First-principles data

Y-doped wurtzite GaN with Y on 16.7% of cation sites, (0001)-oriented film at -2% biaxial strain, single Ga40Y8N48 special quasirandom structure, monodomain by DFT-PBEsol (remark: not checked against measurements) => elastic modulus C11 292 GPa, elastic modulus C12 145 GPa, elastic modulus C13 118 GPa, elastic modulus C33 304 GPa, elastic modulus C44 64 GPa
polar orthorhombic HfO2 (space group 29) with cation-site Mg at 3.12% and compensating O vacancies on 1.56% of the O sublattice, coherently strained (111) film, -1% biaxial, disorder represented by one Hf31MgO63 quasirandom cell, single ferroelectric domain, 1-axis long, 3-axis parallel to the fluorite-referenced polarization by DFT (r2SCAN) (remark: not checked against measurements) => elastic modulus C11 398 GPa, elastic modulus C22 411 GPa, elastic modulus C33 409 GPa, elastic modulus C23 136 GPa, elastic modulus C13 120 GPa, elastic modulus C12 154 GPa
Gd-doped wurtzite Ga0.75Sc0.25N with Gd on 8.33% of cation sites, cell and ions relaxed to zero stress, one Ga32Sc12Gd4N48 SQS cell, single ferroelectric domain by DFT-PBEsol (remark: not checked against measurements) => elastic modulus C11 255 GPa, elastic modulus C12 135 GPa, elastic modulus C13 115 GPa, elastic modulus C33 214 GPa, elastic modulus C44 68 GPa
polar orthorhombic HfO2 (space group 29) with cation-site Zn at 9.38% and compensating O vacancies on 4.69% of the O sublattice, unstressed, one Hf29Zn3O61 special quasi-random structure, single-domain, long axis labelled 1, positive 3 along the polarization relative to the fluorite parent phase by hybrid DFT (HSE06) (remark: not checked against measurements) => elastic modulus C11 327 GPa, elastic modulus C22 374 GPa, elastic modulus C33 376 GPa, elastic modulus C23 124 GPa, elastic modulus C13 102 GPa, elastic modulus C12 129 GPa
zinc- and zirconium-codoped wurtzite AlN, with 4.17% and 4.17% of cation sites occupied, respectively, cell and ions relaxed to zero stress, one Al44Zn2Zr2N48 SQS cell, single ferroelectric domain by r2SCAN+rVV10 (remark: not checked against measurements) => elastic modulus C11 381 GPa, elastic modulus C12 142 GPa, elastic modulus C13 114 GPa, elastic modulus C33 351 GPa, elastic modulus C44 113 GPa
polar orthorhombic Hf0.5Zr0.5O2 (space group 29) with cation-site Ba at 3.12% and compensating O vacancies on 1.56% of the O sublattice, coherently strained (001) film, -2% biaxial, disorder represented by one Zr16Hf15BaO63 quasirandom cell, single ferroelectric domain, 1-axis long, 3-axis parallel to the fluorite-referenced polarization by DFT (LDA) (remark: not checked against measurements) => elastic modulus C11 445 GPa, elastic modulus C22 368 GPa, elastic modulus C33 391 GPa, elastic modulus C23 139 GPa, elastic modulus C13 146 GPa, elastic modulus C12 197 GPa
Sc- and F-doped o-Hf0.5Zr0.5O2 (Pca2₁), Sc on 6.25% of cation sites and F on 3.12% of anion sites, unstressed, one Hf15Zr15Sc2O62F2 special quasi-random structure, single-domain, long axis labelled 1, positive 3 along the polarization relative to the fluorite parent phase by r2SCAN+rVV10 (remark: not checked against measurements) => elastic modulus C11 388 GPa, elastic modulus C22 395 GPa, elastic modulus C33 388 GPa, elastic modulus C23 129 GPa, elastic modulus C13 113 GPa, elastic modulus C12 149 GPa
wurtzite Al0.75Sc0.25N with Ca on 8.33% of the cation sites and Zr on 8.33% of the cation sites, stress-free, one quasi-random Al28Sc12Zr4Ca4N48 cell, single domain by DFT (LDA) (remark: not checked against measurements) => elastic modulus C11 273 GPa, elastic modulus C12 156 GPa, elastic modulus C13 138 GPa, elastic modulus C33 166 GPa, elastic modulus C44 94 GPa